DFT results

Task: estimate the r²SCAN with HSE06 band edges result for Si(111) contacted by Pt2Si, with Ti segregated at the interface (remark: this method failed its lab check).
Answer: electron Schottky barrier 0.45 eV and hole Schottky barrier 0.67 eV